{"formula": "B2Ca3Ni6", "sg": "R-3m", "xc": "GGA-PBE", "calculated bandgap energy [eV]": 0.00}
{"formula": "BiFO4S", "sg": "C222_1", "xc": "HSE", "atomic volume [Å³ per atom]": 15.3}
{"formula": "RbAg(CN)2", "sg": "I4/mcm", "xc": "r²SCAN", "mass density [g/cm³]": 3.02, "energy above the lowest-energy combination of other phases [meV atom⁻¹]": 293, "crystal binding energy relative to isolated atoms [eV per atom]": 4.69}
{"formula": "Bi3La2Li3", "sg": "R-3m", "xc": "r2SCAN+rVV10", "net magnetic moment μ [μB/atom]": 0.00}
{"formula": "KS3Ta", "sg": "Cc", "xc": "r2SCAN+rVV10", "E_form [eV per atom]": -1.30}
{"formula": "BCl2GaH4", "sg": "P2_1/m", "xc": "r2SCAN+D4", "magnitude of the lattice energy [kJ/mol]": 53.8}
{"formula": "Mo2O3", "sg": "R-3c", "xc": "r2SCAN+U+rVV10", "atomic volume [Å³ per atom]": 11.9}
{"formula": "Ba2Se4Zr", "sg": "I4/mmm", "xc": "HSE", "calculated smallest valence-to-conduction band separation at the same k-point [eV]": 1.09}
{"formula": "B3CaGe", "sg": "C2/m", "xc": "GGA-PBE", "B_0 [GPa]": 102}
{"formula": "CuH2Zr2", "sg": "I4/mmm", "xc": "r2SCAN+D3", "E_form [eV per atom]": -0.41}
{"formula": "NaO3Os", "sg": "R-3", "case": "non-spin-polarized", "xc": "r²SCAN", "atomic volume [Å³ per atom]": 12.5}
{"formula": "Mn3Cu3Ga2", "sg": "P-6m2", "xc": "r²SCAN", "net magnetic moment μ [μB/atom]": 0.00}
{"formula": "Cl2K4P2Pd", "sg": "Ima2", "xc": "HSE", "calculated smallest valence-to-conduction band separation at the same k-point [eV]": 2.09}
{"formula": "copper iron selenide", "sg": "Fmm2", "xc": "r²SCAN", "net magnetic moment μ [μB/atom]": 0.00}
{"formula": "VCr2C2", "sg": "Cmcm", "xc": "GGA-PBE", "calculated bandgap energy [eV]": 0.00}
{"formula": "F6LaLu", "sg": "Pmn2_1", "xc": "r²SCAN", "net magnetic moment μ [μB/atom]": 0.00}
{"formula": "cesium tetrachlorogallate", "sg": "I4_1/a", "xc": "DD-r2SCANH with spin-orbit coupling", "calculated bandgap energy [eV]": 8.17}
{"formula": "Hf2Ti2SbAs", "sg": "I4mm", "xc": "r²SCAN", "E_form [eV per atom]": -0.77}
{"formula": "rhenium oxytrichloride", "sg": "C2/m", "xc": "r2SCAN+rVV10", "E_form [eV per atom]": -1.13}
{"formula": "BaAgSb", "sg": "P63/mmc", "xc": "r²SCAN", "mass density [g/cm³]": 6.38, "energy above the lowest-energy combination of other phases [meV atom⁻¹]": -118, "crystal binding energy relative to isolated atoms [eV per atom]": 3.42}
{"formula": "FNSi", "sg": "Pmn2_1", "xc": "optB86b-vdW", "mass density [g/cm³]": 2.92}
{"formula": "lithium metaborate", "sg": "Pna2_1", "xc": "r2SCAN, quasi-harmonic to first order", "r²SCAN orientation-averaged coefficient of linear thermal expansion at 300 K [10⁻⁶/K]": 6.9, "r²SCAN mean coefficient of linear thermal expansion (CLTE) between 300 and 1000 K [10⁻⁶/K]": 10.4, "average Grüneisen parameter at 300 K (r2SCAN)": 1.08, "(∂P/∂T)_V at 300 K (r2SCAN) [MPa/K]": 3.33}
{"formula": "LiMn3O4", "sg": "Immm", "xc": "r²SCAN", "atomic volume [Å³ per atom]": 9.8}
{"formula": "Cs2F6KNi", "sg": "Fm-3m", "xc": "r2SCAN+U", "E_form [eV per atom]": -2.66}